Q: What does DFT (PBEsol) give for Ir$_3$Co$_4$Ag (Cm, No. 8)?
A: The net magnetization is 0.89 μ_B/atom.

Task: estimate the WC result for Fe$_2$Co (P$\bar{3}$m1, No. 164) (+1.2% biaxial strain in the (0001) plane).
Answer: net magnetization 2.27 μ_B/atom